Computed values

Crystal; Space group; System; Method; Remark; Result
Sc2PdAu; P4/mmm; Zr atom occupying a Sc lattice site (Zr_Sc), 1 of 16 replaced; DFT (r2SCAN); -; "unit cell dimension a 3.346 Å; c 6.684 Å; average distance from the dopant site to its 14 nearest neighbors 3.085 Å; change in cell volume per atom 0.344 %"
AuAg8; I4/mmm; (100) surface plane, thickness t = 17.2 Å; DFT (r2SCAN); -; work function φ 4.1 eV
Ti5CN4; I4/mmm; neutral missing C atom (v_C), 50-atom host supercell; HISS; -; near-Fermi-level density of states (DOS, window half-width ≈ 0.4 eV) 0.306 states/eV per atom
LaAuAsH; P3m1; -; DFT (PBEsol); -; E_form -0.8 eV atom⁻¹
Pt4SSe6Te; Cm; neutral missing Se atom (v_Se) (site 4 of 6), 24-atom supercell, referenced to the pure elements; DFT-LDA; doubtful: it includes the strain energy of another functional's geometry; E_form 2.0 eV
Cs2TaVCl12; P2/m; -; DFT-LDA; doubtful; direction-averaged hole mass m_h (harmonic mean) 6.494 m0
ZrAuAl2; P4/mmm; -; LDA (VWN); -; near-Fermi-level density of states (DOS, window half-width ≈ 0.4 eV) 0.405 states/eV per atom
BeTl2GeTe4; I-42m; -; r2SCAN+SOC; -; m_e* 0.73 m0
Al4GaB7P12; P3m1; middle pair; B3PW91; doubtful: it includes the strain energy of another functional's geometry; E_int of the pair (< 0 for attraction) -0.553 eV
PtPdNi3; C2/m; Au atom occupying a Pd lattice site (Au_Pd), 1 of 6 replaced; LDA (VWN); -; "near-Fermi-level density of states (DOS, window half-width ≈ 0.4 eV) 1.550 states/eV per atom; spin polarization near the Fermi level -50.83 %; net μ_spin per cell 15.69 μB; largest single-site spin moment (m_max) 0.774 μB"
Ti4CoPd; P4/mmm; (101) surface, 11.4 Å film; DFT (PBEsol); -; surface energy γ 2.3 J/m2
LiFePb2O6; -; (010) film, thickness t ≈ 8 Å (ordered-cell indices), Sn substitution at the outermost Pb sites; DFT (PBEsol); -; net magnetic moment μ 0.4 Bohr magnetons per atom